Simulation summary

crystal; space group; system; theory; remark; result
hexagonal B4 Nb1 Ti1; P6/mmm; -; DFT (PBEsol); -; "basal-plane ρ_e-ph at room temperature 5.229 μΩ cm; c-axis resistivity due to electron-phonon scattering at room temperature 5.475 μΩ cm; electron-phonon coupling parameter 0.283; mean free path of electrons at room temperature 17.53 nm"
tetragonal Ba4 P1 Si1; P4/mmm; -; DFT (r2SCAN); doubtful; "basal-plane ρ_e-ph at room temperature 94.73 μΩ cm; c-axis resistivity due to electron-phonon scattering at room temperature 106.9 μΩ cm; electron-phonon coupling parameter 0.303; mean free path of electrons at room temperature 4.093 nm"
tetragonal Cu2 Mg1 Mo1; P4/mmm; -; DFT (PBEsol); doubtful; "basal-plane ρ_e-ph at room temperature 9.636 μΩ cm; c-axis resistivity due to electron-phonon scattering at room temperature 26.24 μΩ cm; electron-phonon coupling parameter 0.413; mean free path of electrons at room temperature 10.81 nm"
trigonal Mo4 Nb3 W2; P-3m1; -; DFT (r2SCAN); -; "basal-plane ρ_e-ph at room temperature 4.965 μΩ cm; c-axis resistivity due to electron-phonon scattering at room temperature 6.199 μΩ cm; electron-phonon coupling parameter 0.235; mean free path of electrons at room temperature 18.13 nm"
Hf3ZrCN2; I4mm; on the lattice of Hf3NbCN2; DFT (PBEsol); -; "basal-plane ρ_e-ph at room temperature 30.12 μΩ cm; c-axis resistivity due to electron-phonon scattering at room temperature 28.09 μΩ cm; electron-phonon coupling parameter 0.608; mean free path of electrons at room temperature 4.076 nm"
Hf2Al; P63/mmc; -; DFT (r2SCAN); -; "basal-plane ρ_e-ph at room temperature 49.55 μΩ cm; c-axis resistivity due to electron-phonon scattering at room temperature 34.77 μΩ cm; electron-phonon coupling parameter 0.524; mean free path of electrons at room temperature 3.214 nm"
tetragonal ordered Hf0.5Ti0.5Ru; P4/mmm; -; DFT (PBEsol); -; "basal-plane ρ_e-ph at room temperature 5.940 μΩ cm; c-axis resistivity due to electron-phonon scattering at room temperature 5.850 μΩ cm; electron-phonon coupling parameter 0.142; mean free path of electrons at room temperature 34.38 nm"
tetragonal Al2 Au1 Ba1 Ge1; I4mm; -; DFT (r2SCAN); -; "basal-plane ρ_e-ph at room temperature 19.47 μΩ cm; c-axis resistivity due to electron-phonon scattering at room temperature 107.0 μΩ cm; electron-phonon coupling parameter 0.351; mean free path of electrons at room temperature 9.641 nm"
tetragonal In1 Mg1 N1 Sc2; P4/mmm; -; DFT (PBEsol); doubtful; "basal-plane ρ_e-ph at room temperature 37.51 μΩ cm; c-axis resistivity due to electron-phonon scattering at room temperature 44.88 μΩ cm; electron-phonon coupling parameter 0.079; mean free path of electrons at room temperature 24.29 nm"
VTa3CN3; P3m1; on the lattice of VW3CN3; DFT (r2SCAN); -; "basal-plane ρ_e-ph at room temperature 18.93 μΩ cm; c-axis resistivity due to electron-phonon scattering at room temperature 192.4 μΩ cm; electron-phonon coupling parameter 0.288; mean free path of electrons at room temperature 6.795 nm"
tetragonal Ag1 Ca2 N1 Rh1; P4/mmm; -; DFT (r2SCAN); -; "basal-plane ρ_e-ph at room temperature 27.77 μΩ cm; c-axis resistivity due to electron-phonon scattering at room temperature 3.408 μΩ cm; electron-phonon coupling parameter 0.173; mean free path of electrons at room temperature 17.92 nm"
TiZrCN; R3m; on the lattice of HfZrCN; DFT (PBEsol); -; "basal-plane ρ_e-ph at room temperature 26.02 μΩ cm; c-axis resistivity due to electron-phonon scattering at room temperature 23.98 μΩ cm; electron-phonon coupling parameter 0.659; mean free path of electrons at room temperature 4.211 nm"
hexagonal Al1 As1 C2 Hf4; P-6m2; -; DFT (r2SCAN); -; "basal-plane ρ_e-ph at room temperature 21.20 μΩ cm; c-axis resistivity due to electron-phonon scattering at room temperature 88.90 μΩ cm; electron-phonon coupling parameter 0.503; mean free path of electrons at room temperature 5.359 nm"
hexagonal Ge1 Sn1 Sr2 Zn2; P-6m2; -; DFT (PBEsol); doubtful; "basal-plane ρ_e-ph at room temperature 82.24 μΩ cm; c-axis resistivity due to electron-phonon scattering at room temperature 343.0 μΩ cm; electron-phonon coupling parameter 0.319; mean free path of electrons at room temperature 8.996 nm"
Zr4C2SbS; P-6m2; -; DFT (r2SCAN); -; "basal-plane ρ_e-ph at room temperature 25.73 μΩ cm; electron-phonon coupling parameter 0.491; mean free path of electrons at room temperature 6.737 nm"
LaSn2Ge2; P-3m1; -; DFT (PBEsol); -; "basal-plane ρ_e-ph at room temperature 48.84 μΩ cm; c-axis resistivity due to electron-phonon scattering at room temperature 62.89 μΩ cm; electron-phonon coupling parameter 1.094; mean free path of electrons at room temperature 2.759 nm"
La2Ag3NiAl2; P3m1; -; DFT (r2SCAN); -; "basal-plane ρ_e-ph at room temperature 32.58 μΩ cm; c-axis resistivity due to electron-phonon scattering at room temperature 159.5 μΩ cm; electron-phonon coupling parameter 0.614; mean free path of electrons at room temperature 4.408 nm"
tetragonal Se1 Si1 Y2; I41/amd; -; DFT (PBEsol); doubtful; "basal-plane ρ_e-ph at room temperature 35.06 μΩ cm; c-axis resistivity due to electron-phonon scattering at room temperature 33.43 μΩ cm; electron-phonon coupling parameter 0.147; mean free path of electrons at room temperature 15.27 nm"
rhombohedral Ga1 La1 Pd1 Sn1; R3m; on the lattice of LaPdGaAl; DFT (PBEsol); -; "basal-plane ρ_e-ph at room temperature 29.31 μΩ cm; c-axis resistivity due to electron-phonon scattering at room temperature 50.08 μΩ cm; electron-phonon coupling parameter 0.506; mean free path of electrons at room temperature 4.705 nm"
hexagonal Cu1 Si1 Sr1; P-6m2; on the lattice of SrGaSi; DFT (r2SCAN); -; "basal-plane ρ_e-ph at room temperature 14.81 μΩ cm; c-axis resistivity due to electron-phonon scattering at room temperature 119.7 μΩ cm; electron-phonon coupling parameter 0.387; mean free path of electrons at room temperature 7.276 nm"
tetragonal Ag1 Ru2 Ta1; I-4m2; -; DFT (r2SCAN); doubtful; "basal-plane ρ_e-ph at room temperature 114.7 μΩ cm; c-axis resistivity due to electron-phonon scattering at room temperature 142.4 μΩ cm; electron-phonon coupling parameter 1.850; mean free path of electrons at room temperature 1.176 nm"
TaHfMoRh; P4mm; on the lattice of TaNbMoRh; DFT (r2SCAN); -; "basal-plane ρ_e-ph at room temperature 13.50 μΩ cm; c-axis resistivity due to electron-phonon scattering at room temperature 25.53 μΩ cm; electron-phonon coupling parameter 0.210; mean free path of electrons at room temperature 15.81 nm"
tetragonal Ag2 Al1 Cu1; P4mm; -; DFT (r2SCAN); -; "basal-plane ρ_e-ph at room temperature 5.369 μΩ cm; c-axis resistivity due to electron-phonon scattering at room temperature 6.319 μΩ cm; electron-phonon coupling parameter 0.274; mean free path of electrons at room temperature 18.71 nm"
tetragonal C1 La1 Si2 V2; P4/mmm; -; DFT (r2SCAN); -; "basal-plane ρ_e-ph at room temperature 36.30 μΩ cm; c-axis resistivity due to electron-phonon scattering at room temperature 59.38 μΩ cm; electron-phonon coupling parameter 0.280; mean free path of electrons at room temperature 6.138 nm"
tetragonal Ca4 Ga1 Sn1; P4/mmm; -; DFT (PBEsol); doubtful; "basal-plane ρ_e-ph at room temperature 63.19 μΩ cm; c-axis resistivity due to electron-phonon scattering at room temperature 281.9 μΩ cm; electron-phonon coupling parameter 0.315; mean free path of electrons at room temperature 3.678 nm"
hexagonal B4 Mo1; P63/mmc; -; DFT (PBEsol); -; "basal-plane ρ_e-ph at room temperature 24.18 μΩ cm; c-axis resistivity due to electron-phonon scattering at room temperature 3.765 μΩ cm; electron-phonon coupling parameter 0.192; mean free path of electrons at room temperature 27.44 nm"
tetragonal N1 Ta1 W1; P4/nmm; -; DFT (r2SCAN); -; "basal-plane ρ_e-ph at room temperature 9.932 μΩ cm; c-axis resistivity due to electron-phonon scattering at room temperature 57.71 μΩ cm; electron-phonon coupling parameter 0.442; mean free path of electrons at room temperature 15.44 nm"
TiNiC; P-62m; -; DFT (r2SCAN); doubtful; "basal-plane ρ_e-ph at room temperature 113.3 μΩ cm; c-axis resistivity due to electron-phonon scattering at room temperature 49.12 μΩ cm; electron-phonon coupling parameter 0.203; mean free path of electrons at room temperature 7.558 nm"
hexagonal Au3 Ni1; P63/mmc; -; DFT (PBEsol); -; "basal-plane ρ_e-ph at room temperature 4.395 μΩ cm; c-axis resistivity due to electron-phonon scattering at room temperature 5.039 μΩ cm; electron-phonon coupling parameter 0.129; mean free path of electrons at room temperature 21.70 nm"
hexagonal Ga1 Zn1 Zr6; P-6m2; -; DFT (PBEsol); doubtful; "basal-plane ρ_e-ph at room temperature 116.3 μΩ cm; c-axis resistivity due to electron-phonon scattering at room temperature 133.4 μΩ cm; electron-phonon coupling parameter 0.789; mean free path of electrons at room temperature 1.456 nm"
trigonal As1 Ga4 N3; P3m1; -; DFT (PBEsol); -; "basal-plane ρ_e-ph at room temperature 40.80 μΩ cm; c-axis resistivity due to electron-phonon scattering at room temperature 85.33 μΩ cm; electron-phonon coupling parameter 0.379; mean free path of electrons at room temperature 10.87 nm"
tetragonal Au2 In1 Pt1; P4/mmm; -; DFT (PBEsol); doubtful; "basal-plane ρ_e-ph at room temperature 15.01 μΩ cm; c-axis resistivity due to electron-phonon scattering at room temperature 28.46 μΩ cm; electron-phonon coupling parameter 0.572; mean free path of electrons at room temperature 6.890 nm"